crystal  space group  method  result
Fe3CoAs4  Pm  r²SCAN  elastic constant (C46) 1.5 GPa
TiMn2Pt8  C2/m  r²SCAN  plasma frequency 2.17 eV; rms Fermi velocity 1.94 ×10⁵ m/s; resistivity times mean free path 23.3 ×10⁻¹⁶ Ω m²; lowest plasma frequency 2.09 eV; highest plasma frequency 2.22 eV; resistivity times mean free path along best axis 20.8 ×10⁻¹⁶ Ω m²